Task: estimate the rev-vdW-DF2 result for a neutral missing Ga atom (5-fold site) in Ca3Pt2Ga9 (space group No. 12) (28-atom supercell).
Answer: N(E) within ~0.4 eV of EF 0.352 states/eV per atom